crystal; case; functional; remark; result
ZrCp(NMe2)3 adsorbed on bare monoclinic HfO2(001); coverage 0.95 × 10¹⁴ cm⁻², molecular state; r²SCAN+rVV10; "partly dissociated, with a bond stretched by over 18%; the surface is metastable, as it has a lower form; a bond of the surface opens"; "shortest bond length between an Zr atom of the adsorbate and an O atom of the surface 2.23 angstrom; shortest bond length between an N atom of the adsorbate and an Hf atom of the surface 2.17 angstrom; largest Δr(Zr–N) upon adsorption 0.497 angstrom; largest Δr(Zr–C) upon adsorption 0.067 angstrom; largest Δr(C–N) upon adsorption 0.037 angstrom"
ZrCl4 adsorbed on Pt(111), with a quarter layer of O in fcc hollows (2×2); coverage 0.94 per nm², intact; rev-vdW-DF2; a bond of the surface opens; shortest bond length between an Zr atom of the adsorbate and an O atom of the surface 1.87 angstrom
Zr(NMe2)4 adsorbed on GaN(0001), with OH on three in four of the top Ga atoms and H2O on the rest; coverage 0.95 per nm², intact; r²SCAN+rVV10; "the slab has an unscreened polarization field; the surface is metastable, as it has a lower form; at best metastable, as a reacted form is lower in r2SCAN+rVV10"; "shortest bond length between an Zr atom of the adsorbate and an O atom of the surface 2.35 angstrom; smallest H-acceptor separation among surface-donated O-H···N hydrogen bonds 1.71 angstrom; largest Δr(Zr–N) upon adsorption 0.089 angstrom; largest Δr(C–N) upon adsorption 0.020 angstrom; largest Δr(C–H) upon adsorption -0.011 angstrom"